DFT results

Q: What does SCAN give for LiPtTaZn (space group #216)?
A: The computed smallest direct gap is 1.516 eV.

Task: estimate the DFT-PBEsol result for CdCu2SSe3Sn (space group #8) (uniaxial strain ∥ [010]: +2%).
Answer: energy difference ΔE with respect to the unstrained lattice 1.953 meV atom⁻¹ and uniaxial stress σ (positive in tension) 1.359 GPa

Q: What does DFT (LDA) give for barium aluminum tantalate (Ba2AlTaO6) (space group #225)?
A: The conduction-band effective mass is 0.82 m0.

Q: What does DFT-PBEsol give for HfN2Ti3Zr4 (space group #69)?
A: The electronic DOS in a window of about ±0.4 eV centered on the Fermi energy is 0.935 states/eV per atom, the G_VRH is 77.09 GPa, the Young's modulus (Voigt–Reuss–Hill average) is 197.9 GPa, the highest Γ-point phonon frequency of the simulation cell is 543.4 1/cm, the formation energy referenced to the P4/mmm phases of Hf2Zr2N and Ti2Zr2N is 5.879 meV atom⁻¹ and the VRH Poisson's ratio is 0.283.

Q: What does DFT (r2SCAN) give for AgAlZr2 (space group #123)?
A: The elastic-constant Debye temperature TD is 317.2 K.

Q: What does vdW-DF3-opt1 give for O6PtSrTe (space group #149) (ε_biax = -3% in the (0001) plane)?
A: The computed smallest direct gap is 2.541 eV.

Q: What does r2SCAN+rVV10 give for HgCP2 (space group P21/c)?
A: The highest Γ-point phonon frequency of the simulation cell is 1359 1/cm.

Q: What does GW (G0W0@r2SCAN) give for Na2O6SeSi (space group #146)?
A: The computed smallest direct gap is 6.262 eV.